LaNiPdAl [P-3m1, no. 164] | r2SCAN | interband ε2 (0.5 eV) 88 | interband ε2 (0.75 eV) 43 | interband ε2 (1 eV) 25 | interband ε2 (1.25 eV) 18 | interband ε2 (1.5 eV) 15 | interband ε2 (2 eV) 14
PtGaO4 [I41md, no. 109] | r2SCAN | interband ε2 (3 eV) 2.3 | interband ε2 (5 eV) 7.9